DFT results

| Compound | Symmetry | Theory | Elastic stiffness C44 [GPa] | Elastic stiffness C55 [GPa] | Elastic stiffness C66 [GPa] | Elastic stiffness C15 [GPa] | Elastic stiffness C25 [GPa] | Elastic stiffness C35 [GPa] |
|---|---|---|---|---|---|---|---|---|
| Ba3Sn2P4 | P21/c | r2SCAN+rVV10 | 37.1 | 35.3 | 26.4 | -12.2 | 11.4 | -2.0 |